Computed values

orthorhombic La2O5Zr [Pnma]; DFT (r2SCAN); E_hull: 20 meV per atom; E_coh per atom: 7.21 eV atom⁻¹; calculated density: 5.95 g/cc
monoclinic CaO5SiTi [C2/c]; DFT (r2SCAN); one-dimensional rms displacement of Ca atoms at 298 K: 0.106 Å; one-dimensional rms displacement of Ti atoms at 298 K: 0.072 Å; one-dimensional rms displacement of Si atoms at 298 K: 0.060 Å; one-dimensional rms displacement of O atoms at 298 K: 0.080 Å
Pb5ZrTi4O15 [Cmm2]; DFT (r2SCAN) (remark: signs depend on the cell's orientation); electronic term of the EO tensor element r51: 1.89 pm/V; electronic term of the EO tensor element r42: 1.86 pm/V; electronic term of the EO tensor element r13: 1.78 pm/V; electronic term of the EO tensor element r23: 1.76 pm/V; electronic term of the EO tensor element r33: -0.18 pm/V
cubic CoFe2Ge [F-43m]; DFT (r2SCAN); mean force-constant self-term for Fe: 177 N/m; mean force-constant self-term for Co: 155 N/m; mean force-constant self-term for Ge: 156 N/m
open-framework Si (Si24); r2SCAN + spin-orbit coupling (remark: The undoped crystal's own electrons and holes change the coefficient by 10 μV/K or more up to 10¹⁹ per cm³ at 900 K, and the second set's often at heavier doping and lower temperature too. Those values hang on the gap, and on giving electrons and holes the same relaxation time. r2SCAN usually makes a gap too narrow. HSE06 gives these bands a gap of 1.03 eV); undoped Seebeck coefficient at 600 K: -41 μV/K; undoped Seebeck coefficient at 900 K: -52 μV/K
triclinic As2Co2O8Sr [P-1], at a temperature of 300 K; r2SCAN+U; heat-carrier mean free path (median): 12 nm; median group velocity of heat-carrying phonons: 2.6 km s⁻¹; median relaxation time of heat-carrying phonons: 3.9 ps
WC-type NNb [P-6m2], holes; HSE06 + spin-orbit coupling; S (600 K, doping 1e+18 cm⁻³): 26 μV/K; S (600 K, doping 1e+19 cm⁻³): 28 μV/K; S (600 K, doping 1e+20 cm⁻³): 48 μV/K; S (600 K, doping 1e+21 cm⁻³): 69 μV/K
orthorhombic CuDyS2 [Pnma], at a temperature of 300 K; DFT (r2SCAN); lattice thermal conductivity along the a axis within a single 100 nm grain: 1.1 W/mK; intragranular κ_lat along the b axis (grain size 100 nm): 1.9 W/mK; lattice thermal conductivity along the c axis within a single 100 nm grain: 1.2 W/mK